Calculated properties

[r²SCAN] BaCu4P2 (space group R-3m, No. 166): DOS within ~0.2 eV of EF = 0.239 states/eV per atom
[HSE06] Au3CuIn, (100) thin film, ca. 8 Å thick, in the ordered crystal's own setting: DOS within ~0.2 eV of EF = 0.277 states/eV per atom
[r²SCAN] Pb8Te (space group I4/mmm), (001) surface, 5.0 Å film (remark: doubtful): DOS within ~0.2 eV of EF = 0.189 states/eV per atom
[LDA (VWN)] Nb3Te2 (space group I4/mmm), sheet, 1 layer: DOS within ~0.2 eV of EF = 0.494 states/eV per atom
[PBEsol] TiCoAl (space group P-62m), (10-10) surface, 13.9 Å film: DOS within ~0.2 eV of EF = 0.821 states/eV per atom, degree of spin polarisation around EF = 4.06 %, maximum site-projected spin moment = 0.283 μB
[PBEsol] Fe3RhCo2 (110) surface (space group P4/mmm, No. 123), 4.0 Å thin film: DOS within ~0.2 eV of EF = 0.777 states/eV per atom, degree of spin polarisation around EF = -39.51 %, maximum site-projected spin moment = 3.004 μB
[r²SCAN] LiYCu2P2 (space group P-3m1), (10-10) surface, 13.6 Å film: DOS within ~0.2 eV of EF = 0.086 states/eV per atom
[HSE06] HfNb2Sn (space group P21/m), (100) surface, 8.5 Å film: DOS within ~0.2 eV of EF = 0.663 states/eV per atom
[HSE06] Sc3RuAg2, (110) thin film, about 9 Å thick, orientation given in the ordered crystal's axes, with copper in place of the outermost silver: DOS within ~0.2 eV of EF = 0.590 states/eV per atom
[PBEsol] Sc3Zr (space group P4/mmm, No. 123): DOS within ~0.2 eV of EF = 1.509 states/eV per atom, average vF = 2.286 10⁵ m/s, isotropic shear modulus μ (Hill approximation) = 30.84 GPa, Hill-averaged Young's modulus = 79.61 GPa, elastic stiffness constant C11 = 116.0 GPa, elastic stiffness constant C12 = 22.31 GPa
[PBEsol] BaVNiAs2 (100) surface (space group I-4m2, No. 119), 5.9 Å thin film: DOS within ~0.2 eV of EF = 0.732 states/eV per atom, degree of spin polarisation around EF = 39.86 %, maximum site-projected spin moment = 1.555 μB
[HISS] La3AuZn2 (space group P4/mmm): DOS within ~0.2 eV of EF = 0.647 states/eV per atom